DFT results

* Ta3MoN4 (P2/m), (110) surface, 10.0 Å film: DFT-HSE06 (remark: doubtful: it includes the strain energy of another functional's geometry) surface energy σ 2.38 J/m2
* Pb3MgS2Se2 (Pmm2, No. 25): DFT-r2SCAN unit-cell edge length a 4.143 Å, unit cell dimension b 5.961 Å, lattice constant c 8.447 Å